DFT results

CoSnGe (F-43m) / HISS / density of states within about 0.4 eV of the Fermi level: 0.357 states/eV per atom
PbCsBr₃(100) (Cmcm), 6.7 Å thick film / DFT-HSE06 / electron affinity: 2.6 eV